Task: estimate the r2SCAN result for the (1 1 0) surface of CuHfPd (P4/mmm) (7.1 Å slab).
Answer: E_vac − EF 4.3 eV

Q: What does HSE06 give for the (1 1 0) surface of Te4VZr2 (C2/m) (11.2 Å slab) (remark: doubtful: this k-mesh is coarse for a metal)?
A: The E_vac − EF is 4.5 eV.

Q: What does TM give for a (100) film of SrPd2Si2 (about 8 Å thick, with Pt for the outermost Pd)?
A: The E_vac − EF is 3.8 eV.

Q: What does r2SCAN give for the (1 0 0) surface of Ni2P2Yb (I4/mmm) (5.8 Å slab)?
A: The E_vac − EF is 4.0 eV.

Q: What does r2SCAN give for the (010) surface of Zr2CoSi (Pmc21) (5.3 Å film)?
A: The E_vac − EF is 4.3 eV.

Task: estimate the HSE06 result for the (1 0 0) surface of Cl2CuFK (I4/mcm) (3.5 Å slab).
Answer: E_vac − EF 6.2 eV

Task: estimate the HISS result for the (1 1 0) surface of Fe5Ga (C2/m) (10.4 Å slab).
Answer: E_vac − EF 3.7 eV

Q: What does HSE06 give for the (11-20) surface of Ca2Ga2SrZn2 (R-3m) (11.2 Å slab)?
A: The E_vac − EF is 3.4 eV.

Q: What does PBEsol give for the (10-10) surface of BaPd2Ge (R-3m) (12.6 Å film)?
A: The E_vac − EF is 3.4 eV.

Q: What does HISS give for the (111) surface of Y6Al2O (Fm-3m) (16.4 Å film)?
A: The E_vac − EF is 3.6 eV.

Q: What does sX-LDA give for a (10-11) surface slab of AlB2 (t ≈ 10 Å, outermost Al atoms replaced with In) (remark: doubtful)?
A: The E_vac − EF is 3.4 eV.

Q: What does PBEsol give for the (1 1 0) surface of HgTl (Pm-3m) (10.6 Å slab) (remark: doubtful)?
A: The E_vac − EF is 3.9 eV.

Q: What does vdW-DF3-opt2 give for a free-standing 2D crystal of HfSe4Sn?
A: The E_vac − EF is 6.0 eV.

Task: estimate the LDA result for the (100) surface of Rb2OsCl4Br2 (I4/mmm) (10.7 Å film).
Answer: E_vac − EF 5.4 eV

Q: What does PBEsol give for the (110) surface of TiCoNiGa (F-43m) (4.1 Å film)?
A: The E_vac − EF is 4.3 eV.

Q: What does r2SCAN+rVV10 give for the (1 1 0) surface of Ni4Ti (I4/m) (7.9 Å slab)?
A: The E_vac − EF is 4.4 eV.

Task: estimate the v2-sregTM result for the (10-11) surface of Pd3Te4 (R-3m) (3.5 Å slab) (remark: doubtful).
Answer: E_vac − EF 5.0 eV

Q: What does HSE06 give for a (110) surface slab of Ta3W (t ≈ 9 Å, outermost W atoms replaced with V)?
A: The E_vac − EF is 4.8 eV.

Task: estimate the PBEsol result for the (10-11) surface of Hf3N2 (R-3c) (6.8 Å slab).
Answer: E_vac − EF 3.2 eV

Task: estimate the PBEsol result for the (1 1 0) surface of BaInSr (F-43m) (5.8 Å slab).
Answer: E_vac − EF 2.6 eV

Task: estimate the PBEsol result for the (10-10) surface of As2CoHfY (P63mc) (10.4 Å slab) (remark: doubtful).
Answer: E_vac − EF 3.6 eV

Task: estimate the vdW-DF2 result for the (1 0 1) surface of Al4CoGd2Ge2 (I4/mmm) (8.0 Å slab).
Answer: E_vac − EF 4.1 eV

Q: What does HSE06 give for the (10-10) surface of Ta2Zr (P63/mmc) (14.4 Å slab)?
A: The E_vac − EF is 3.9 eV.

Task: estimate the PBEsol result for the (010) surface of Rh6NiAl5 (Cmmm) (6.3 Å film).
Answer: E_vac − EF 4.9 eV

Q: What does MS-PBEl give for the (100) surface of Hf2Ni2Au (P4/mbm) (3.5 Å film)?
A: The E_vac − EF is 3.9 eV.

Task: estimate the r2SCAN result for the (10-10) surface of Fe3VZr2 (P63/mmc) (13.0 Å slab) (remark: doubtful).
Answer: E_vac − EF 3.6 eV

Task: estimate the HSE06 result for the (1 0 0) surface of Ir2Mg2Si (P4/mbm) (12.2 Å slab).
Answer: E_vac − EF 4.1 eV

Task: estimate the HSE06 result for the (0 1 0) surface of B2GdRu2 (Fddd) (4.4 Å slab).
Answer: E_vac − EF 4.0 eV

Q: What does vdW-DF give for the (1 1 0) surface of PdRuTi4 (P4/mmm) (8.6 Å slab)?
A: The E_vac − EF is 3.7 eV.

Task: estimate the BLYP result for the (10-10) surface of In5Sr (P6/mmm) (9.0 Å slab).
Answer: E_vac − EF 3.2 eV

Task: estimate the HSE06 result for the (1 1 0) surface of Hf3Pd5 (P4/mmm) (4.8 Å slab).
Answer: E_vac − EF 4.1 eV

Q: What does SG4 give for the (11-20) surface of B2InNb4P (P-6m2) (8.2 Å slab)?
A: The E_vac − EF is 3.7 eV.